Calculated properties

hydroxylated monoclinic ZrO2(-111) surface (4.5 bridging OH/nm²), surface Zr atom (bonded to 6 O, and to N of the adsorbate; 1.6 Å below the adsorbate-free surface's top heavy atom) beside intact adsorbed NF3, adsorbed at a surface density of 0.75 × 10¹⁴ per cm²; r2SCAN on r2SCAN+rVV10 geometries (remark: at best metastable, as a reacted form is lower); atoms-in-molecules (AIM) charge on Zr in the ground state 2.62 e; Bader charge of Zr with the core hole (hole charge included) 2.67 e